Computed values

With DFT (PBEsol), we obtain for a (001)-oriented surface of MgAgF4 (P2_1/c, No. 14) (thickness t = 13.5 Å) an electron work function of 7.0 eV.

With DFT-LDA, we obtain for the (11-20) surface of CoCuIn3 (P3m1) (4.4 Å film) an electron work function of 4.2 eV.

Calculations on a (110)-oriented surface of MnCu2Al Heusler alloy (Fm-3m, No. 225) (thickness t = 6.2 Å) with r2SCAN meta-GGA yield an electron work function of 4.6 eV.

With rev-vdW-DF2, we obtain for a (11-20) thin film of Sc2SiS (~7 Å slab cut parallel to {110} of the cubic parent structure, with In occupying the outermost Sc sites) (remark: doubtful) an electron work function of 4.3 eV.

Calculations on a (11-20)-oriented surface of ordered Zr0.5Ti0.5C (R-3m, No. 166) (thickness t = 8.0 Å) with DFT-LDA yield an electron work function of 4.0 eV.

Calculations on the (10-10) surface of Au5CuSn6 (P-31m) (12.9 Å film) with DFT-LDA yield an electron work function of 4.5 eV.

With HSE06 hybrid DFT, we obtain for a (100)-oriented surface of LuCuAs2 (P4/nmm, No. 129) (thickness t = 9.5 Å) an electron work function of 4.6 eV.

Calculations on a (110)-oriented surface of AgZn2Ga (P4/mmm, No. 123) (thickness t = 4.8 Å) with HISS (remark: doubtful) yield an electron work function of 4.5 eV.

With r2SCAN+D3(BJ), we obtain for a (100)-oriented surface of SrRh2SiAs (I4mm, No. 107) (thickness t = 6.2 Å) an electron work function of 3.8 eV.

With DFT (PBEsol), we obtain for a (110)-oriented surface of CoNi5Cu4 (P4/mmm, No. 123) (thickness t = 7.0 Å) an electron work function of 4.9 eV.

With r2SCAN+D4, we obtain for the (001) surface of Mg2Si (Pnma) (12.0 Å film) an electron work function of 3.5 eV.

Calculations on a (10-10)-oriented surface of Sc2Ni3Zn (P6_3/mmc, No. 194) (thickness t = 4.3 Å) with r2SCAN meta-GGA yield an electron work function of 3.5 eV.

With r2SCAN meta-GGA, we obtain for a (110)-oriented surface of Sc3Rh (Pnma, No. 62) (thickness t = 7.8 Å) an electron work function of 3.6 eV.

Calculations on a (11-20) film of MnFe2Co (about 7 Å thick, with Ni for the outermost Mn) with r2SCAN meta-GGA (remark: doubtful) yield an electron work function of 4.2 eV.

Calculations on a (11-20) thin film of LaIrAs2 (slab thickness of about 10 Å, indexed in the ordered cell, La atoms nearest the surface replaced with Ce) with PBEsol+SOC yield an electron work function of 3.9 eV.

With DFT (PBEsol), we obtain for a S-on-Te substitution (site 1 of 3) in a sheet of Ta2Te3 (sublattice concentration 1/18) (remark: doubtful) an electron work function of 4.3 eV.